{"compound": "TaSbO5", "space_group": "P2/m", "method": "HSE06@PBE", "calculated min. direct gap [eV]": 2.853}
{"compound": "Sn2CdGeO4", "space_group": "Cm", "method": "HSE06@PBE", "calculated min. direct gap [eV]": 2.174}